Simulation summary

We ran DFT (r2SCAN) on Mo substituting for Ir at the Σ3 (112)[11̄0] symmetric tilt grain boundary in IrAl with the CsCl structure (Ir substitutional site, 1.4 Å off the boundary plane, 1 solute/0.88 nm²) (remark: not checked against measurements) and found that its solute segregation energy, referenced to a substitutional site in bulk IrAl (negative values favour segregation) is 0.50 eV.